{"compound": "magnesium telluride", "space_group": "Fm-3m", "method": "r2SCAN+rVV10", "magnetic moment [μB per atom]": 0.00}
{"compound": "NdRu2O5", "space_group": "Pnma", "method": "HSE06", "remark": "4f moments left out", "magnetic moment [μB per atom]": 0.00}
{"compound": "MgFe2Ir4Al", "space_group": "I41/amd", "method": "r2SCAN", "magnetic moment [μB per atom]": 1.13}
{"compound": "FeScRuO5", "space_group": "Pmc21", "method": "r2SCAN+U", "remark": "the magnetic order is undecided", "magnetic moment [μB per atom]": 0.00}
{"compound": "Pt9Si", "space_group": "Cmcm", "method": "r2SCAN", "magnetic moment [μB per atom]": 0.00}
{"compound": "LiNiO2", "space_group": "P21/c", "method": "r2SCAN+U", "magnetic moment [μB per atom]": 0.00}
{"compound": "GaP3N6", "space_group": "P1", "method": "r2SCAN+rVV10", "magnetic moment [μB per atom]": 0.00}
{"compound": "CaVSi2O6", "space_group": "C2/c", "method": "r2SCAN+U", "magnetic moment [μB per atom]": 0.00}